Computed values

We ran RPBE+D4 on Si at the Rh(111)/bilayer graphene coincidence interface (1 solute per 0.81 nm², 13:16 surface-cell coincidence, twist 13.9°, graphene strain -1.6% and -1.6%) (remark: the same calculation in r2SCAN missed its lab check; an idealized interface, with no sites tried inside the graphene) and found that its Rice-Wang change in the work of separation per solute atom (negative if embrittling) (solute on the Rh fracture surface) is -0.13 eV. When an O atom in an interstitial site at the Σ11 (113) symmetric tilt grain boundary with tilt axis [1-10] in fluorite NiSi2 (area per solute atom of 0.72 nm²) is calculated with PBEsol (remark: not checked against measurements), the Rice-Wang change in the work of separation per solute atom (negative if embrittling) (solute left where the cleavage finds it) is -0.59 eV. When oxygen at the coincidence-lattice interface between the (111) face of Ir and the (001) face of TiN (A = 1.02 nm² per solute, coincidence lattice of 16:11 surface meshes, azimuthal rotation 4.3°, TiN strained by 3.6% and 0.3%) is calculated with r2SCAN (remark: this method missed its lab check; an idealized interface, with no sites tried inside the TiN), the Rice-Wang change in the work of separation per solute atom (negative if embrittling) (solute on the TiN fracture surface) is -2.43 eV and the change in the work of separation per area (solute on the TiN fracture surface) is -0.38 J/m². When interstitial C at the (211) twin boundary in θ-CuAl2 (one solute atom per 0.74 nm²) is calculated with PBEsol (remark: not checked against measurements), the Rice-Wang change in the work of separation per solute atom (negative if embrittling) (solute at its most stable site on either fracture surface) is -0.10 eV. When Sb (Si site) at the Si-term. CoSi2(111)/Si-term. 3C-SiC(111) coincidence interface (A = 1.10 nm² per solute, coincidence lattice of 9:13 surface meshes, azimuthal rotation 13.9°, SiC strained by 1.5% and 1.5%) is calculated with PBEsol (remark: the same calculation in r2SCAN missed its lab check; an idealized interface, with no sites tried inside the SiC), the Rice-Wang change in the work of separation per solute atom (negative if embrittling) (solute on the CoSi2 fracture surface) is -1.81 eV. When S substituting for Mo at the coincidence interface of tetragonal MoSi2(110) with β-Si3N4(0001) (one solute atom per 0.53 nm², matched at 3:1 surface cells, rotated by 29.9°, Si3N4 strained by 3.1% and 2.8%) is calculated with r2SCAN (remark: this method missed its lab check; an idealized interface, with no sites tried inside the Si3N4; the fracture surfaces are metastable; includes a transfer of charge that parted faces wouldn't have), the Rice-Wang change in the work of separation per solute atom (negative if embrittling) (solute on the Si3N4 fracture surface) is 0.65 eV and the change in the work of separation per area (solute on the Si3N4 fracture surface) is 0.20 J/m². When Ti at the coincidence boundary between Cu (001) and TiN (001) (A = 0.83 nm² per solute, coincidence lattice of 13:9 surface meshes, azimuthal rotation 33.7°, TiN strained by 1.5% and 1.5%) is calculated with RPBE (remark: the same calculation in r2SCAN missed its lab check; an idealized interface, with no sites tried inside the TiN), the Rice-Wang change in the work of separation per solute atom (negative if embrittling) (solute on the TiN fracture surface) is 3.24 eV. We ran RPBE on B at the coincidence-site interface formed by Mo(110) and wurtzite-type AlN(000-1) with N termination (A = 0.84 nm² per solute, coincidence lattice of 6:5 surface meshes, azimuthal rotation 19.5°, AlN strained by 1.4% and -0.6%) (remark: the same calculation in r2SCAN missed its lab check; an idealized interface, with no sites tried inside the AlN; includes a transfer of charge that parted faces wouldn't have) and found that its Rice-Wang change in the work of separation per solute atom (negative if embrittling) (solute on the AlN fracture surface) is -3.77 eV. We ran r2SCAN+rVV10 on S substituting for Al at the coincidence interface of NiAl(110) with two sheets of graphene (1 solute per 1.04 nm², 9:20 surface-cell coincidence, twist 30°, graphene strain 0.8% and -1.2%) (remark: the same calculation in r2SCAN missed its lab check; an idealized interface, with no sites tried inside the graphene) and found that its Rice-Wang change in the work of separation per solute atom (negative if embrittling) (solute on the NiAl fracture surface) is -0.03 eV and its change in the work of separation per area (solute on the NiAl fracture surface) is 0.00 J/m². We ran RPBE on H solute at the CSL-matched Mo(110)‖Ti(0001) interface (1 solute per 1.05 nm², 15:14 surface unit cell match, twist angle 0.4°, Ti strain 1.4% and -0.6%) (remark: the same calculation in r2SCAN missed its lab check; an idealized interface, with no sites tried inside the Ti; the partner has distorted; the host has moments that may be an artifact) and found that its Rice-Wang change in the work of separation per solute atom (negative if embrittling) (solute on the Mo fracture surface) is -0.10 eV. We ran PBEsol on boron at the coincidence-lattice interface between the (110) face of Mo and the (001) face of TiN (A = 0.84 nm² per solute, coincidence lattice of 12:10 surface meshes, azimuthal rotation 26.2°, TiN strained by -1.9% and -4.1%) (remark: the same calculation in r2SCAN missed its lab check; an idealized interface, with no sites tried inside the TiN; the fracture surfaces are metastable) and found that its Rice-Wang change in the work of separation per solute atom (negative if embrittling) (solute on the Mo fracture surface) is 1.17 eV. When N solute at the CSL-matched Cu(111)‖Ru(0001) interface (1 solute per 0.72 nm², 13:12 surface unit cell match, twist angle 16.1°, Ru strain -2.7% and -2.7%) is calculated with r2SCAN (remark: this method missed its lab check; an idealized interface, with no sites tried inside the Ru; the conductor would break within itself first), the Rice-Wang change in the work of separation per solute atom (negative if embrittling) (solute on the Ru fracture surface) is -1.23 eV and the change in the work of separation per area (solute on the Ru fracture surface) is -0.27 J/m². We ran PBEsol on an C atom in an interstitial site at the Σ11 (113) symmetric tilt grain boundary with tilt axis [1-10] in fluorite CoSi2 (area per solute atom of 0.94 nm²) (remark: not checked against measurements; the fracture surfaces are metastable) and found that its Rice-Wang change in the work of separation per solute atom (negative if embrittling) (solute left where the cleavage finds it) is 0.38 eV. When Ti at the [1-100](11-24) STGB in hcp Ru (tilt axis [1-100], boundary plane (11-24)) (area per solute atom of 0.65 nm²) is calculated with r2SCAN (remark: only its sign was checked against measurements; the host has moments that may be an artifact), the Rice-Wang change in the work of separation per solute atom (negative if embrittling) (solute at its most stable site on either fracture surface) is -0.46 eV and the change in the work of separation per area (solute at its most stable site on either fracture surface) is -0.11 J/m². We ran r2SCAN on Ni-site Cl at the (110) twin boundary in NiSi (MnP structure type) (area per solute atom of 0.68 nm²) (remark: not checked against measurements; the fracture surfaces are metastable) and found that its Rice-Wang change in the work of separation per solute atom (negative if embrittling) (solute left where the cleavage finds it) is -4.96 eV, its change in the work of separation per area (solute left where the cleavage finds it) is -1.17 J/m² and its free-surface segregation energy from a substitutional site in bulk NiSi (negative if bound) (solute left where the cleavage finds it) is -6.14 eV. We ran RPBE on B-for-Si substitution at the CSL interface of tetragonal WSi2(110) and TiN(111) (Ti-terminated) (A = 0.71 nm² per solute, coincidence lattice of 4:9 surface meshes, azimuthal rotation 0.2°, TiN strained by 1.2% and 0.4%) (remark: the same calculation in r2SCAN missed its lab check; an idealized interface, with no sites tried inside the TiN; the conductor would break within itself first) and found that its Rice-Wang change in the work of separation per solute atom (negative if embrittling) (solute on the TiN fracture surface) is 1.22 eV. When Mg at the Al Σ3 (112)[1-10] symmetric tilt GB (fcc) (area per solute atom of 0.78 nm²) is calculated with r2SCAN (remark: only its sign was checked against measurements), the Rice-Wang change in the work of separation per solute atom (negative if embrittling) (solute at its most stable site on either fracture surface) is -0.17 eV and the change in the work of separation per area (solute at its most stable site on either fracture surface) is -0.03 J/m². When Ni at the Σ5 (210)[001] symmetric tilt grain boundary in fcc Rh (one solute atom per 0.81 nm²) is calculated with r2SCAN (remark: only its sign was checked against measurements; the host has moments that may be an artifact), the Rice-Wang change in the work of separation per solute atom (negative if embrittling) (solute left where the cleavage finds it) is 0.10 eV and the change in the work of separation per area (solute left where the cleavage finds it) is 0.02 J/m². When Ti at the coincidence interface between Al(111) and Ti-terminated TiN(111) (A = 0.90 nm² per solute, coincidence lattice of 13:12 surface meshes, azimuthal rotation 16.1°, TiN strained by -1.7% and -1.7%) is calculated with PBEsol (remark: the same calculation in r2SCAN missed its lab check; an idealized interface, with no sites tried inside the TiN; may depend on the cell's size; the fracture surfaces are metastable; the conductor would break within itself first), the Rice-Wang change in the work of separation per solute atom (negative if embrittling) (solute on the TiN fracture surface) is 2.29 eV. When S at the Σ9 symmetric tilt grain boundary with [1-10] tilt axis and (221) habit plane in fcc Ir (area per solute atom of 0.89 nm²) is calculated with PBEsol (remark: only its sign in r2SCAN was checked against measurements), the Rice-Wang change in the work of separation per solute atom (negative if embrittling) (solute left where the cleavage finds it) is -1.97 eV. When O segregant at the Ti-terminated Rh(111)/TiN(111) coincidence interface (A = 1.00 nm² per solute, coincidence lattice of 16:13 surface meshes, azimuthal rotation 13.9°, TiN strained by -0.4% and -0.4%) is calculated with RPBE (remark: the same calculation in r2SCAN missed its lab check; an idealized interface, with no sites tried inside the TiN; the conductor would break within itself first), the Rice-Wang change in the work of separation per solute atom (negative if embrittling) (solute on the TiN fracture surface) is -3.86 eV. We ran RPBE on Sn segregant at the O-terminated Cu(111)/SiO2(0001) coincidence interface (SiO2 as α-quartz) (A = 0.66 nm² per solute, coincidence lattice of 4:1 surface meshes, azimuthal rotation 0°, SiO2 strained by 2.8% and 2.8%) (remark: the same calculation in r2SCAN missed its lab check; an idealized interface, with no sites tried inside the SiO2; the conductor would break within itself first; the bare oxygen-rich face may have a lower form) and found that its Rice-Wang change in the work of separation per solute atom (negative if embrittling) (solute on the Cu fracture surface) is -0.88 eV. When Ti segregant at the coincidence interface between Mo(110) and β-Si3N4(0001) (A = 1.05 nm² per solute, coincidence lattice of 15:2 surface meshes, azimuthal rotation 19.5°, Si3N4 strained by 3.6% and 1.5%) is calculated with PBEsol (remark: the same calculation in r2SCAN missed its lab check; an idealized interface, with no sites tried inside the Si3N4; includes a transfer of charge that parted faces wouldn't have), the Rice-Wang change in the work of separation per solute atom (negative if embrittling) (solute on the Si3N4 fracture surface) is -0.21 eV. We ran RPBE on S substituting for Al at the Σ3 (111)[1-10] symmetric tilt grain boundary in CsCl-type NiAl (one solute atom per 0.57 nm²) (remark: not checked against measurements) and found that its Rice-Wang change in the work of separation per solute atom (negative if embrittling) (solute left where the cleavage finds it) is -1.88 eV. When Ga segregated at the Σ5 (210)[001] symmetric tilt grain boundary in fcc Ag (area per solute atom of 0.75 nm²) is calculated with PBEsol (remark: only its sign in r2SCAN was checked against measurements), the Rice-Wang change in the work of separation per solute atom (negative if embrittling) (solute at its most stable site on either fracture surface) is 0.09 eV. We ran RPBE on Ag at the coincidence interface of Cu(111) with Ta-terminated rock-salt TaN(111) (one solute atom per 0.72 nm², matched at 13:9 surface cells, rotated by 13.9°, TaN strained by -2.3% and -2.3%) (remark: the same calculation in r2SCAN missed its lab check; an idealized interface, with no sites tried inside the TaN; the partner has distorted; the conductor would break within itself first) and found that its Rice-Wang change in the work of separation per solute atom (negative if embrittling) (solute on the TaN fracture surface) is -0.83 eV. When interstitial O at the coincidence interface of Al3Sc(111) with two sheets of graphene (1 solute per 0.87 nm², 3:16 surface-cell coincidence, twist 30°, graphene strain 1.8% and 1.8%) is calculated with rev-vdW-DF2 (remark: the same calculation in r2SCAN missed its lab check; an idealized interface, with no sites tried inside the graphene), the Rice-Wang change in the work of separation per solute atom (negative if embrittling) (solute on the Al3Sc fracture surface) is -0.04 eV. We ran PBEsol on H at the coincidence interface of Mo(110) with Al-terminated α-Al2O3(0001) (one solute atom per 0.77 nm², matched at 11:4 surface cells, rotated by 7.1°, Al2O3 strained by 2.4% and -3.9%) (remark: the same calculation in r2SCAN missed its lab check; an idealized interface, with no sites tried inside the Al2O3; the cell's two interfaces act on each other across the thin layer) and found that its Rice-Wang change in the work of separation per solute atom (negative if embrittling) (solute on the Mo fracture surface) is -0.11 eV. We ran RPBE on oxygen at the Σ9 (221)[1-10] symmetric tilt grain boundary in bcc molybdenum (area per solute atom of 0.89 nm²) (remark: only its sign in r2SCAN was checked against measurements) and found that its Rice-Wang change in the work of separation per solute atom (negative if embrittling) (solute left where the cleavage finds it) is -1.17 eV. We ran r2SCAN on hydrogen at the coincidence-lattice interface of molybdenum (110) with the nitrogen-terminated (0001) face of WC-type TaN (A = 1.05 nm² per solute, coincidence lattice of 15:14 surface meshes, azimuthal rotation 0.4°, TaN strained by 1.4% and -0.7%) (remark: this method missed its lab check; an idealized interface, with no sites tried inside the TaN; the fracture surfaces are metastable) and found that its Rice-Wang change in the work of separation per solute atom (negative if embrittling) (solute on the Mo fracture surface) is -0.67 eV and its change in the work of separation per area (solute on the Mo fracture surface) is -0.10 J/m². We ran r2SCAN on copper at the coincidence-lattice interface of rhodium (111) with the tantalum-terminated (0001) face of WC-type TaN (A = 1.00 nm² per solute, coincidence lattice of 16:13 surface meshes, azimuthal rotation 13.9°, TaN strained by 1.5% and 1.5%) (remark: this method missed its lab check; an idealized interface, with no sites tried inside the TaN; the host has moments that may be an artifact; the conductor would break within itself first) and found that its Rice-Wang change in the work of separation per solute atom (negative if embrittling) (solute on the TaN fracture surface) is -0.25 eV and its change in the work of separation per area (solute on the TaN fracture surface) is -0.04 J/m². We ran RPBE on B substituting for Si at the coincidence interface of tetragonal MoSi2(110) with Si-terminated 3C-SiC(111) (A = 0.71 nm² per solute, coincidence lattice of 4:9 surface meshes, azimuthal rotation 0.1°, SiC strained by -2% and -2.3%) (remark: the same calculation in r2SCAN missed its lab check; an idealized interface, with no sites tried inside the SiC) and found that its Rice-Wang change in the work of separation per solute atom (negative if embrittling) (solute on the MoSi2 fracture surface) is 0.01 eV.